{"compound": "gaseous (SiH2O)3", "system": "name: cyclotrisiloxane", "method": "G0W0@ωB97X-D3(BJ)//ωB97X-D3(BJ)", "remark": "not checked against measurements", "BE of occupied level 11 (levels counted from the highest, degeneracies grouped) [eV]": 30.9, "BE of occupied level 12 (levels counted from the highest, degeneracies grouped) [eV]": 32.0}